* [VO(C$_4$H$_4$O$_6$)(OH)(H$_2$O)$_2$] in water, distorted octahedral, singlet, ligand bound by 1 alcohol O and 1 carboxyl O, protonated at alcohol O and carboxyl O; ligand, in any protonation state: L-tartrate: ωB97M-V/SMD//B3LYP-D4 with no outer waters intrinsic atomic orbital partial charge on vanadium 1.48 e, IAO charge on the L-tartrate ligand -1.08 e, net IAO charge on coordinated hydroxide -0.30 e, O(oxo) IAO charge -0.43 e, average net charge per water ligand from IAO population analysis 0.17 e, charge of the most positive hydrogen atom in the intrinsic atomic orbital basis 0.447 e
* aqueous [VO2(C2H5NO2)2(H2O)]⁺, trigonal bipyramidal, singlet, ligand bound by 2 carboxyl O, protonated at amine N ×2; ligand, in any protonation state: glycinate: ωB97M-V/SMD//B3LYP-D4 with no outer waters intrinsic atomic orbital partial charge on vanadium 1.41 e, mean intrinsic atomic orbital charge per glycinate ligand 0.34 e, IAO charge q(O$_{oxo}$), mean per ligand -0.61 e, sum of IAO atomic charges over the coordinated water molecule 0.12 e, charge of the most positive hydrogen atom in the intrinsic atomic orbital basis 0.435 e